Simulation summary

At the HISS level, O vacancy with added H near the amorphous HfO<sub>2</sub>/amorphous SiO<sub>2</sub> interface (5.5 angstroms inside the HfO<sub>2</sub> (amorphous) from interface 1) (remark: one site in one model; shallow levels aren't counted; the passivant doesn't stay bonded at the defect) shows a stable charge with the Fermi level at the VBM of amorphous HfO2 of 3 e and a stable charge with the Fermi level at the CBM of amorphous HfO2 of 1 e.
At the TASK level, missing O atom near the interface of amorphous HfO<sub>2</sub> with amorphous Al<sub>2</sub>O<sub>3</sub> (d = 5.5 Å from interface 1 into a-HfO<sub>2</sub>, local coordination 3 × Hf) (remark: one site in one model; shallow levels aren't counted; a lower structure may be missing) shows a stable charge with the Fermi level at the VBM of amorphous HfO2 of 2 e and a stable charge with the Fermi level at the CBM of amorphous HfO2 of 0.00 e.